When Fr₂CuF₆ (I4/mmm, no. 139) is calculated with DFT-r2SCAN, the μ_0M_s is 0.061 T.
We ran DFT-r2SCAN on Na₃Mn₃CrS₈ (R3̄m, no. 166) and found that its μ_0M_s is 0.57 T and its P(E_F) is 100 %.
When Mo2S3 (P21/m) is calculated with DFT-r2SCAN, the μ_0M_s is 0.024 T and the P(E_F) is 33 %.
We ran r2SCAN+U on SrCuPdF₆ (C2, no. 5) and found that its μ_0M_s is 0.26 T.
When Cs₂AcUS₄ (P2/m, no. 10) is calculated with r2SCAN+rVV10, the μ_0M_s is 0.13 T.
We ran DFT-r2SCAN on Ti3NbSn2 (Cmmm) and found that its μ_0M_s is 0.087 T and its P(E_F) is 30 %.
When RbEuP₄O₁₂ (P2₁/c, no. 14) is calculated with DFT-r2SCAN, the μ_0M_s is 0.28 T.
When MgMn₃CrO₈ (C2/m, no. 12) is calculated with r2SCAN+U, the μ_0M_s is 0.59 T.
When Ba₂YZrO₆ (Fm3̄m, no. 225) is calculated with DFT-r2SCAN, the μ_0M_s is 0.073 T and the P(E_F) is -99 %.
We ran DFT-r2SCAN on La₁₁Mg₉Ag₄ (Cmmm, no. 65) and found that its μ_0M_s is 0.009 T and its P(E_F) is 1 %.
We ran r2SCAN+U on V₂O₃(OH) (Pm, no. 6) and found that its μ_0M_s is 0.55 T.
When A-site-ordered perovskite LaCu₃Ru₄O₁₂ is calculated with DFT-r2SCAN, the μ_0M_s is 0.22 T and the P(E_F) is -100 %.
We ran DFT-r2SCAN on Li₂LaPuF₈ (I4̄, no. 82) and found that its μ_0M_s is 0.36 T.
We ran DFT-r2SCAN on Pd₁₂Pt₅Ag (C2/m, no. 12) and found that its μ_0M_s is 0.28 T and its P(E_F) is -40 %.
When SrFe₁₂B₆ (R3̄m, no. 166) is calculated with DFT-r2SCAN, the μ_0M_s is 1.51 T and the P(E_F) is -26 %.
We ran r2SCAN+U on Rb₂PdPu₃O₁₂ (R3̄, no. 148) and found that its μ_0M_s is 0.22 T.